Formula & Symmetry & System & Theory & Lowest zone-center optical phonon frequency (negative if imaginary) [cm⁻¹] \\
\hline
AuCd2Ga & R3m & - & PET-OMAD-S (machine-learned potential) & 66.01 \\
MgInGa4O8 & F-43m, no. 216 & - & MACE-MPA-0 (machine-learned potential) & 113.8 \\
Ti2Co & I4/mcm, no. 140 & on the lattice of Zr2Co & r2SCAN meta-GGA & -53.44 \\
In4AlP3Sb2 & Imm2 & - & DFT (PBEsol) & 30.94 \\
RbKMg2As2 & P4mm, no. 99 & - & PET-OMat-S (machine-learned potential) & 73.57 \\
GaAl2BP4 & R3m, no. 160 & on the lattice of GaAl2BAs4 & PET-OMat-S (machine-learned potential) & 81.74 \\
Nb2W5 & R-3m, no. 166 & +1% biaxial strain in the (0001) plane, other dimensions held & PET-MAD-S 1.6 (machine-learned potential) & 115.3 \\
MgZrZn & P4/nmm & +3.6% biaxial strain in the (001) plane, other dimensions held & HSE06 hybrid DFT & 79.72 \\